| crystal | symmetry | method | effective mass of electrons [mₑ] |
|---|---|---|---|
| Cs2SrZn2Se4 | C2/m | optB88-vdW | 0.22 |
| trigonal ordered Al0.5Ga0.5SiO3 | P31m | PBEsol+D3(BJ) | 1.15 |